First-principles data

formula	space group	system	functional	density of states within about 0.4 eV of the Fermi level [states/eV per atom]
Ge2Si3C2	R3m, No. 160	As dopant on a Ge site (site 1 of 4), 1 in 12	r2SCAN+rVV10	0.145